Computed values

Pb2CaBiBr2Cl (P4/mmm) by HSE06 => calculated bandgap 0.0 eV